formula, space group, method, remark, energy of formation [eV per atom]
monoclinic Al5N2Sb2P, No. 8, HSE, doubtful: it includes the strain energy of another functional's geometry, -0.50
cubic ScNi4Sb, No. 216, HSE, doubtful: it includes the strain energy of another functional's geometry, -0.34